DFT results

r²SCAN run on bixbyite In2O3 (Ia-3), Sb on In's site, charge +2, on the In site with 6 O at 2.18 Å finished: Bader charge of O (mean over 6 atoms 2.0 Å from the defect's centre) = -1.28 e, Bader charge of In (mean over 6 atoms 3.4 Å from the defect's centre) = 1.93 e, Bader charge of In (mean over 3 atoms 3.9 Å from the defect's centre) = 1.94 e